the second intermediate in the aqueous cleavage of the W-O bond of WO2(OH)-OWO2OH (a cluster model of WO3) by acetic acid, 3 further explicit waters, etchant at 1 mol/L, a path on which the metal first binds the new group; at this point: with the bond whole and a new group other than water on the metal; ωB97M-V/SMD//B3LYP-D4; Wiberg bond index (WBI) for the W-O bond to the departing group 0.23